Simulation summary

Al1 Ga1 Pd1 Pt1 [P4mm, no. 99] by GGA-PBEsol → average DOS within approximately ±0.2 eV of the Fermi level 0.386 states/eV per atom, mean magnitude of the group velocity on the Fermi surface 8.083 10⁵ m/s
epsilon-Ag₃Sn by GGA-PBEsol (remark: doubtful: the k-mesh, or the interpolation on it, may be too coarse) → average DOS within approximately ±0.2 eV of the Fermi level 0.256 states/eV per atom
Ca1 Ge1 H4 [P-6m2, no. 187] by GGA-PBEsol → average DOS within approximately ±0.2 eV of the Fermi level 0.098 states/eV per atom
K4PBr [R-3m] by GGA-PBEsol (remark: doubtful) → average DOS within approximately ±0.2 eV of the Fermi level 0.128 states/eV per atom